Calculated properties

[LAK on r2SCAN geometries] amorphous-phase In2O3, In atom (neighbours O at 2.09, 2.13, 2.16 and 2.19 Å; H at 1.84 Å; nearest metal In at 3.19 Å; 1.84 Å from the defect) at an O vacancy with one H 2.5 Å away (charge -1; as H on metal; the missing O was bonded to 3 In; the metals nearest to the vacant site are In at 1.7 Å, In at 2.0 Å, In at 2.5 Å, In at 3.3 Å and In at 4.0 Å) (remark: such values missed their lab check, which had only other elements; a learned potential made the glass; it may ionize in a larger cell; metals trap two of the electrons, and in HSE06 such forms are almost never as stable as charge +1): indium-115 quadrupolar coupling C_Q = -139 MHz, ηQ = 0.82
[HSE] wurtzite ZnS doped with 25% Ca on the cation sites, cell and ions relaxed to zero stress, single Zn36Ca12S48 SQS cell (remark: this method missed its lab check): calculated energy band gap (counting any defect levels) = 3.37 eV
[r2SCAN+rVV10] single Ag adatom on monolayer WSe2 under 1.5% of biaxial tension: minimum adatom–Se distance in the ground-state adsorption geometry = 2.87 Å, vertical distance above the outermost atom of the clean surface, at the minimum-energy site = 2.14 Å, atoms-in-molecules (AIM) charge at the lowest-energy site = 0.13 e, abs(μ_spin) on the adatom (Hirshfeld, lowest site) = 0.53 μ_B
[HSE] interstitial O near the interface of amorphous HfO2 on amorphous InGaZnO4, 6.1 Å into the amorphous InGaZnO4 from interface 1, bonded to 1 In + 1 O + 1 Zn at charge 0, bonded to 3 Ga + 1 In at charge -2 (remark: one site in one model; the glass itself may hold the carrier; this method missed its lab check): (0/-2) charge transition level above the a-InGaZnO4 VBM = 1.87 eV, (0/-2) charge transition level below the CBM of amorphous InGaZnO4 = 0.75 eV, (0/-2) charge transition level above the a-HfO2 VBM = 1.63 eV, (0/-2) charge transition level below the CBM of amorphous HfO2 = 3.92 eV
[harmonic transition-state theory on rev-vdW-DF2] reaction Ir(MeCp)(cod)* → Ir(cyclo[C(CH2)CHCHCHCH])(cod)* + H* on Ir(100), cod: 1,5-cyclooctadiene (remark: this method missed its lab check on barriers): decadic logarithm of the forward rate coefficient in s⁻¹ at 200 °C = 7.9, decadic logarithm of the forward rate coefficient in s⁻¹ at 300 °C = 8.8, decadic logarithm of the forward rate coefficient in s⁻¹ at 400 °C = 9.4, log10 of the fraction of gas-phase collisions with the surface that lead to reaction at 300 °C = 0.0
[rev-vdW-DF2] adsorbed CH3 on the Al-terminated (001) surface of θ-CuAl2 with a hexafluoroacetylacetonate (hfac) precoverage of 2.2 per nm², 1.83 nm² cell, hfac: hexafluoroacetylacetonate (remark: this method missed its lab check on clean surfaces; the surface itself rearranges; the layer rearranges into a lower form than its reference; the search may have missed a lower arrangement of the layer): adsorption energy, with more negative values meaning stronger binding = -2.23 eV
[r²SCAN] Ge, (In_Ge + In_Ge) complex, total spin moment of 0 μB in the 0 charge state and 1 μB in the -1 charge state (remark: the pair isn't bound at some charges; this method missed its lab check): acceptor ionization energy (-1/0) = 0.14 eV, E_CBM - E(-1/0) = 0.31 eV
[PBEsol ΔSCF on r2SCAN+rVV10 geometries] bare Mo(110), C atom (bonded to O and Cr; one of 3 alike) of intact adsorbed Cr(CO)6, coverage 0.89 per nm² (remark: its lab check passed, but had no case like this): C 1s core-level binding energy relative to EF (calibrated against one experimental peak) = 286.16 eV
[HSE06 on r2SCAN geometries] amorphous In-Ga-Zn oxide (In:Ga:Zn = 4:1:1), O atom (bonded to 2 In and 1 Ga; 2.85 Å from the defect) at an O vacancy holding two H (charge +2; as one H on metal and a hydroxyl; the missing O was bonded to 3 In and 1 Zn; nearest metals In at 2.1 Å, In at 2.3 Å, Zn at 2.3 Å, In at 2.6 Å and Ga at 3.3 Å) (remark: such values missed their lab check; a learned potential made the glass): C_Q (e²qQ/h) of ¹⁷O = 3.29 MHz
[PBEsol on HSE06 geometries] GaN, (P_N + Cd_Ga) complex, charge 0, spin 1/2, about Cs symmetry, nucleus: Ga with 3 N at 1.92 to 1.94 Å and 1 P at 2.22 Å, 2.22 Å from the atom with the most spin, mean of 2 alike (remark: the isotropic part lacks core polarization): ⁶⁹Ga isotropic hyperfine coupling = -36.5 MHz, dipolar hyperfine coupling T(⁶⁹Ga) (A∥ = A_iso + 2T) = 1.68 MHz
[r²SCAN] rhombohedral InGaZnO4 (R3m) with B substituting for 11.1% of the Zn (1.4×10²¹ dopants per cm³), non-SOC calculation, crystal with distinct Ga and Zn layers, ordered array of charge-neutral dopants, local symmetry Cs, undoped lattice constants from r2SCAN (remark: the same calculation in HSE06 missed its lab check; another form is close in energy, and other methods may prefer it): m*_opt ∥ c (undoped host, rigid bands, same n) = 0.519 m₀, in-plane (⊥ c) electron optical mass for the rigid-band host at equal carrier concentration = 0.444 m₀
[GGA-PBEsol] Cu (Fm-3m), atomic bromine adsorbed on the (111) surface, unreconstructed vicinal (557), A-type steps, 12.4 Å terraces, one Br per 7.6 Å of step, Br in an fcc site at the step, bound to 1 edge and 2 terrace Cu atoms (remark: not checked against measurements; on a coarse k-mesh; may be a saddle): relative energy ΔE with respect to the preferred site at the step = 0.18 eV